DFT results

compound, system, functional, average bond distance r(W–F) [Å], average W–O distance to the hydroxo ligands [Å], mean tungsten–oxygen distance for inner-sphere water ligands [Å], "hydrogen-bond number NHB (donor: solute, acceptor: outer waters)", number of H-bonds accepted from outer-shell waters
aqueous [WF3(OH)(H2O)2], "octahedral, triplet", B3LYP-D4/C-PCM with 12 explicit outer waters, 1.992, 1.907, 2.185, 5, 5